Compound	Space group	Case	Functional	Result
hexagonal LaCo2Ga	P6_3/mmc	-	r2SCAN meta-GGA	density ρ 6.967 g/cm³; ⟨d_NN⟩ 2.504 Å; cell parameter a 4.189 Å; c 10.24 Å; mean Co-site bond distance (CN = 11) 2.884 Å
orthorhombic RuCo2CuNiAl5	Amm2	-	MACE-MPA-0 (machine-learned potential)	average volume per atom 12.4 Å³ per atom
monoclinic BaWN3	C2/m	-	r2SCAN meta-GGA	calculated band-gap energy 1.42 eV
rhombohedral La3Zr3Pd8	R3	at the lattice parameters of La3Y3Pd8	DFT (PBEsol)	DOS within ~0.4 eV of E_F 0.713 states/eV per atom